DFT results

formula & symmetry & functional & result \\
\hline
B$_4$N$_4$Zn & P-3m1 & r2SCAN+rVV10 & bulk elastic modulus 128 GPa \\
Ba$_2$CdRh & P2$_1$/m & r2SCAN & E$_p$,mid/E$_p$,max of the three principal plasma energies 0.96; solar absorptivity of a planar surface 47 %; daylight transmittance at a film thickness of 10 nm 27 %; −ε′/ε″ (633 nm) 0.00; power reflection coefficient at 633 nm 49 %; reflectivity difference ΔR between polarisations at λ = 633 nm 12 points \\